Simulation summary

Formula; System; Method; Remark; Result
aqueous oxidation of the Si-Si bond of SiF-Si across the dimer of a nine-atom cage cut from Si(100) and capped with H (a cluster model of silicon) by HO2⁻; 3 additional explicit water molecules, 1 M etchant, stepwise oxidation; LC-ωPBE-D3(BJ)/SMD//B3LYP-D4; this method missed its lab check; "Gibbs free energy change for forming the intermediate adduct from the separated reactants at 25 °C -5.0 kJ mol⁻¹; G(TS2) − G(separated reactants) for Si–O bond making, Si–Si and O–O bond breaking and H transfer at 25 °C 25.3 kJ mol⁻¹"
the aqueous oxidation of the Ge-Se bond of GeH2(OH)-SeGeH3 (a cluster model of GeSe) by Br2; 3 further explicit waters, etchant at 1 mol/L, multistep oxidation; r2SCAN-D4/SMD//B3LYP-D4; this method missed its lab check; "ΔG of the pre-cleavage intermediate measured from the separated reactants at 25 °C -35.8 kJ mol⁻¹; relative Gibbs energy of the post-reaction complex (25 °C, separated reactants as zero) -92.6 kJ mol⁻¹"
Si-C bond breaking by H3PO4 in the water-solvated SiF3-CH3 cluster model of a low-permittivity organosilicate; 3 extra explicit H2O, [etchant] = 1 M, associative pathway; LC-ωPBE-D3(BJ)/SMD//B3LYP-D4; this method missed its lab check; Gibbs free energy change for forming the intermediate adduct from the separated reactants at 25 °C 34.3 kJ mol⁻¹
the aqueous cleavage of the Si-O bond of SiF3-OSO2OH (a cluster model of SiO2 in sulfuric acid) by HF; 3 further explicit waters, etchant at 1 mol/L, associative path; r2SCAN-D4/SMD//B3LYP-D4; this method missed its lab check; "Gibbs free energy change for forming the intermediate adduct from the separated reactants at 25 °C -69.5 kJ mol⁻¹; relative Gibbs energy of the post-reaction complex (25 °C, separated reactants as zero) -65.6 kJ mol⁻¹"
water-induced Si–C bond rupture in a low-κ organosilicate modeled as a SiF3-CH3 cluster in aqueous solution; 1 additional explicit water molecule(s), neat water, associative pathway; LC-ωPBE-D3(BJ)/SMD//B3LYP-D4; this method missed its lab check; "Gibbs free energy change for forming the intermediate adduct from the separated reactants at 25 °C 32.8 kJ mol⁻¹; ΔG(TS2) vs. separated reactants (Si–C scission, 2 H transfers, 25 °C) 160.8 kJ mol⁻¹"
ring opening of Si(OH)2O(SiH2O) (a cluster model for strained SiO2) by H3PO4 in water at the Si–O bond of Si(OH)2-O; 3 extra explicit H2O, [etchant] = 1 M, associative pathway; r2SCAN-D4/SMD//B3LYP-D4; this method missed its lab check; Gibbs free energy change for forming the intermediate adduct from the separated reactants at 25 °C -13.9 kJ mol⁻¹
aqueous Si(OH)2F-OSiH3 + H3PO4 reaction (Si–O cleavage, SiO2 cluster model); 3 extra explicit H2O, [etchant] = 1 M, associative pathway; ωB97M-V/SMD//B3LYP-D4; this method missed its lab check; Gibbs free energy change for forming the intermediate adduct from the separated reactants at 25 °C 26.9 kJ mol⁻¹